Simulation summary

PET-OMat-S (machine-learned potential) gives MoRh<sub>3</sub>Pt<sub>4</sub> (#139) a lowest optical phonon at the zone centre (negative if imaginary) of 90.68 cm⁻¹.
MACE-MPA-0 (machine-learned potential) predicts that Co<sub>2</sub>Zn<sub>2</sub>GaSn (#38) has a lowest optical phonon at the zone centre (negative if imaginary) of 59.70 cm⁻¹.
PET-OMat-S (machine-learned potential) predicts that Hf<sub>3</sub>PdCoCuAl<sub>3</sub> (#174) has a lowest optical phonon at the zone centre (negative if imaginary) of 92.61 cm⁻¹.
MACE-MPA-0 (machine-learned potential) gives InAlPAs (#25) a lowest optical phonon at the zone centre (negative if imaginary) of 84.89 cm⁻¹.
HSE06 predicts that ZrGa12 (Fm-3m) has a lowest optical phonon at the zone centre (negative if imaginary) of -83.96 cm⁻¹.
HSE06 gives La<sub>2</sub>AlTe (#166) a lowest optical phonon at the zone centre (negative if imaginary) of 93.78 cm⁻¹.
PBEsol gives CaFeNiSi<sub>2</sub> (#119) a lowest optical phonon at the zone centre (negative if imaginary) of 211.2 cm⁻¹.
PBEsol gives Ta<sub>5</sub>Au (#12) a lowest optical phonon at the zone centre (negative if imaginary) of 94.42 cm⁻¹.
PBEsol predicts that RbLiTiF<sub>6</sub> (#149) has a lowest optical phonon at the zone centre (negative if imaginary) of 64.84 cm⁻¹, a mean electronic relative permittivity of 2.142, a long-wavelength refractive index (mean over directions) of 1.464 and a birefringence (extraordinary less ordinary index) of -0.021.
SevenNet-0 (machine-learned potential) gives Ta<sub>2</sub>TiWN<sub>2</sub> (#11) a lowest optical phonon at the zone centre (negative if imaginary) of 63.40 cm⁻¹.
GAM predicts that CsZn2I5 (C2) has a lowest optical phonon at the zone centre (negative if imaginary) of 16.38 cm⁻¹.
PBEsol predicts that ordered Ta<sub>0.3</sub>Nb<sub>0.7</sub> (#12) has a lowest optical phonon at the zone centre (negative if imaginary) of 75.95 cm⁻¹.
PBEsol gives Ti<sub>2</sub>FeNi<sub>9</sub> (#123) a lowest optical phonon at the zone centre (negative if imaginary) of 117.7 cm⁻¹.
MACE-MPA-0 (machine-learned potential) gives AgCu3Bi3 (I4mm) a lowest optical phonon at the zone centre (negative if imaginary) of 14.68 cm⁻¹.
MACE-MPA-0 (machine-learned potential) predicts that BiGa<sub>2</sub>FeO<sub>6</sub> (#146) (remark: not the ground state) has a lowest optical phonon at the zone centre (negative if imaginary) of 114.1 cm⁻¹.
PBEsol gives YAgAl (#189) a lowest optical phonon at the zone centre (negative if imaginary) of 93.10 cm⁻¹.
EAM (force field) predicts that MgPdAu<sub>6</sub> (#139) has a lowest optical phonon at the zone centre (negative if imaginary) of 56.82 cm⁻¹.
MACE-MPA-0 (machine-learned potential) gives Mg<sub>3</sub>Pt<sub>2</sub>In<sub>2</sub> (#166) a lowest optical phonon at the zone centre (negative if imaginary) of 46.50 cm⁻¹.
MACE-MPA-0 (machine-learned potential) predicts that Sn4CdSe2Te3 (R3m) has a lowest optical phonon at the zone centre (negative if imaginary) of 30.05 cm⁻¹.
GFN1-xTB (tight binding) gives B<sub>3</sub>AlNP<sub>3</sub> (#38) a lowest optical phonon at the zone centre (negative if imaginary) of 169.8 cm⁻¹.
HSE06 predicts that In<sub>3</sub>As<sub>2</sub>Sb (#71) has a lowest optical phonon at the zone centre (negative if imaginary) of 29.98 cm⁻¹.
PBEsol gives Mo5Ni2 (C2/m) a lowest optical phonon at the zone centre (negative if imaginary) of -70.36 cm⁻¹.
MACE-MPA-0 (machine-learned potential) predicts that Sc3HfN4 (Cmmm) has a lowest optical phonon at the zone centre (negative if imaginary) of 143.2 cm⁻¹.
LDA predicts that C<sub>4</sub>Br<sub>6</sub> (#12) has a lowest optical phonon at the zone centre (negative if imaginary) of -27.62 cm⁻¹.